Calculated properties

With r²SCAN, we obtain for Pd5SnBi (P4/mmm) an unscreened Drude plasma energy of 4.42 eV, a lowest of the three principal unscreened plasma energies of 4.02 eV, a −ε′/ε″ (633 nm) of 0.59, a solar absorptance α_s (opaque) of 36 %, a fraction of daylight transmitted by a 10-nm-thick film of 25 % and a spectral width of the indefinite-permittivity range of 0.00 eV.
Calculations on Ti4NbNi5Sn5 (R3m) with r²SCAN yield an unscreened Drude plasma energy of 1.65 eV, a lowest of the three principal unscreened plasma energies of 1.00 eV, a lowest plasmon excitation energy of 15.66 eV, a solar absorptance α_s (opaque) of 50 %, a fraction of daylight transmitted by a 10-nm-thick film of 15 % and a spectral width of the indefinite-permittivity range of 0.00 eV.